DFT results

1. TiN(111) terminated by a full O overlayer where the next N plane would sit, with one H per three O, bis(ethylcyclopentadienyl)ruthenium adsorbed on a full inhibitor layer of trimethoxy(propyl)silane (bound by Si(nPr)(OMe)3 + H* → SiC5H13O2* + CH4O; 1.8 per nm²), less one molecule per cell,, 1.62 nm² cell: r2SCAN+rVV10 shortest Ru–H distance between the molecule and the surface (Ru in the molecule, H in the surface) 2.79 Å, elevation of the precursor's Ru above the highest non-hydrogen atom of the undisturbed layer 0.2 Å, net Bader charge of the adsorbed molecule 0.05 e
2. amorphous InGaZnO4 with 6.9 OH per nm², (1-ethyl-1,4-cyclohexadiene)(ethylbenzene)ruthenium adsorbed, 1.16 nm² cell: r2SCAN+rVV10 (remark: crowded by its periodic images; one patch of a glass that a learned potential made; the slab has a lower form) shortest Ru–H distance between the molecule and the surface (Ru in the molecule, H in the surface) 2.64 Å, max. Δd/d0 of the molecule's Ru-C bonds on adsorption 4 %, net Bader charge of the adsorbed molecule 0.05 e